tetragonal Y3Si2 [P4/mbm, #127] by r²SCAN => unscreened plasma frequency 2.28 eV, RMS Fermi velocity 3.13 ×10⁵ m/s, ρλ 32.1 ×10⁻¹⁶ Ω m², minimum plasma energy ħω_p 2.06 eV, largest intraband plasma frequency 2.38 eV, product of resistivity and electron mean free path along the most favourable axis 29.9 ×10⁻¹⁶ Ω m²